amorphous SiO2 with 4.1 OH per nm², carrying the product of O-H* + Mo(PhEt)2 → O-Mo(PhEt)(PhEt·H)*, reaction Mo(PhEt)(PhEt·H)* + H2 → MoH(PhEt)(PhEt·H)* + H* (with that H on an atom that held the fragment, and then MoC16H22 leaves to the gas), 1.45 nm² cell
functional: r²SCAN+rVV10
remark: not checked against measurements; one patch of a glass that a learned potential made; the precursor's own reaction is doubtful; the slab has a lower form
reaction energy to the adsorbed products, relative to the separated reactants: -0.13 eV
overall energy change of reaction from isolated reactants to isolated products: 1.26 eV
ΔE_des (gaseous product): 1.39 eV

amorphous HfO2 with 6.7 F per nm², reaction HfCp(NMe2)3 → Hf(C5H5)(NMe2)2* + NMe2* (HfCp(NMe2)3 = (cyclopentadienyl)tris(dimethylamido)hafnium), 1.19 nm² cell
functional: rev-vdW-DF2//r²SCAN+rVV10
remark: not checked against measurements; one patch of a glass that a learned potential made; the slab has a lower form
E(adsorbed products) − E(separated reactants), with the surface annealed: -1.97 eV